DFT results

TiO(SO4)·H2O (P212121, #19) was studied in r2SCAN (remark: without LO-TO splitting), where its top optical phonon equals 3579 cm-1.
Within r²SCAN+rVV10, CaSb2Te4 (R-3m, #166) (remark: without LO-TO splitting) is found to have a top optical phonon of 206 cm-1.
Within r2SCAN, La3Pt4Zn4 (Immm, #71) (remark: without LO-TO splitting) is found to have a top optical phonon of 191 cm-1.
Within r²SCAN+U, VSb3(PO4)6 (P1, #1) (remark: without LO-TO splitting) is found to have a top optical phonon of 1304 cm-1.
Ni3Sb4O6F6 (I-43m, #217) was studied in r²SCAN+U (remark: has imaginary modes; without LO-TO splitting), where its top optical phonon equals 722 cm-1.
Within PBEsol, orthorhombic Gd2TiO5 (remark: without LO-TO splitting) is found to have a top optical phonon of 838 cm-1.
Within r²SCAN+rVV10, C12H16Br2N2Na2O7S2 (C2, #5) (remark: without LO-TO splitting) is found to have a top optical phonon of 3715 cm-1.
AgNiF3 (R-3c, #167) was studied in r²SCAN+U (remark: without LO-TO splitting), where its top optical phonon equals 520 cm-1.